## bare Cu(111) versus amorphous SiO2 with 4.1 OH per nm², initial uptake of (cyclopentadienyl)tris(dimethylamido)hafnium after the inhibitor acetylacetone (enol) (100 Pa; a full layer wherever it stays), precursor at 10 Pa
transition-state theory on rev-vdW-DF2//r2SCAN+rVV10 (no better than guessing on published processes) results
remark: this method missed its lab check on sticking probabilities; first steps on ideal surfaces, not a film's selectivity; one patch of a glass that a learned potential made; the slab has a lower form; this approach missed its lab check on selectivity; uptake on Cu(111) is rough
log10 of the uptake rate on Cu(111) over that on SiO2 (150 °C): -1.6
log10 of the uptake rate on Cu(111) over that on SiO2 (250 °C): -2.5
log10 of the uptake rate on Cu(111) over that on SiO2 (350 °C): -3.1